RPBE//rev-vdW-DF2 gives the reaction MoF6* → MoF5* + F* on Mo(110) precovered with 23.2 B per nm² (1.12 nm² cell) (remark: only an estimate, as no saddle converged) an Ea from the adsorbed reactant of 0.02 eV.
optB88-vdW//rev-vdW-DF2 predicts that the reaction RhCl(CO)2* → Rh(CO)2* + Cl* on Rh(111) precovered with 15.9 Zn per nm² (1.01 nm² cell) (remark: the same calculation in rev-vdW-DF2 missed its lab check on clean surfaces' barriers; it may split as it lands) has an Ea from the adsorbed reactant of 0.06 eV.
rev-vdW-DF2 gives the reaction O2* → 2 O* on Ru(10-15) precovered with 1.2 dmbd per nm² (1.69 nm² cell, dmbd: 2,3-dimethylbutadiene) (remark: this method missed its lab check on clean surfaces' barriers; an adsorbed state may be short-lived; it may split as it lands) an Ea from the adsorbed reactant of 0.01 eV.